DFT results

| compound | space group | case | functional | remark | result |
|---|---|---|---|---|---|
| cubic CaTlF3 | - | - | DFT-PBEsol | - | strong optical absorption onset E_onset at 10 μm⁻¹ 4.557 eV; R(589 nm) 8.711 %; RI at 589 nm 1.837; extinction coefficient κ (λ = 589 nm) 0.000; RI at 193 nm 2.106; extinction coefficient κ (λ = 193 nm) 0.980 |
| PbCaP2O8 | C2/c | same cell size and shape as CaGeP2O8 | DFT-r2SCAN | - | strong optical absorption onset E_onset at 10 μm⁻¹ 3.630 eV; R(589 nm) 9.959 %; RI at 589 nm 1.922; extinction coefficient κ (λ = 589 nm) 0.000; RI at 193 nm 1.744; extinction coefficient κ (λ = 193 nm) 0.303 |
| CN6O | Pnma | under an applied pressure of 2 GPa | HSE06+D3(BJ) | - | strong optical absorption onset E_onset at 10 μm⁻¹ 4.823 eV; R(589 nm) 10.54 %; RI at 589 nm 1.961; extinction coefficient κ (λ = 589 nm) 0.000; RI at 193 nm 1.127; extinction coefficient κ (λ = 193 nm) 0.546 |
| Zr2CaSrO6 | P4/mmm | - | DD-PBE0 | - | strong optical absorption onset E_onset at 10 μm⁻¹ 6.218 eV; R(589 nm) 10.58 %; RI at 589 nm 1.964; extinction coefficient κ (λ = 589 nm) 0.000; RI at 193 nm 2.695; extinction coefficient κ (λ = 193 nm) 0.284 |
| Cs4Ag2PBi | Amm2 | - | r2SCAN+rVV10 | - | strong optical absorption onset E_onset at 10 μm⁻¹ 1.925 eV; R(589 nm) 33.30 %; RI at 589 nm 3.539; extinction coefficient κ (λ = 589 nm) 0.788; RI at 193 nm 1.085; extinction coefficient κ (λ = 193 nm) 1.095 |
| Yb4As2O | I4/mmm | - | DFT-r2SCAN | - | strong optical absorption onset E_onset at 10 μm⁻¹ 2.378 eV; R(589 nm) 27.25 %; RI at 589 nm 3.155; extinction coefficient κ (λ = 589 nm) 0.289; RI at 193 nm 1.695; extinction coefficient κ (λ = 193 nm) 1.615 |
| ReCaF6 | R-3 | -2.4% [0001] uniaxial strain | DFT-PBEsol | doubtful: the cell may not be fully relaxed | strong optical absorption onset E_onset at 10 μm⁻¹ 5.688 eV; R(589 nm) 4.107 %; RI at 589 nm 1.508; RI at 193 nm 1.574; extinction coefficient κ (λ = 193 nm) 0.907 |
| Bi2SiN2O2 | P-3m1 | - | DFT-r2SCAN | - | strong optical absorption onset E_onset at 10 μm⁻¹ 2.518 eV; R(589 nm) 24.16 %; RI at 589 nm 2.904; extinction coefficient κ (λ = 589 nm) 0.273; RI at 193 nm 1.949; extinction coefficient κ (λ = 193 nm) 1.847 |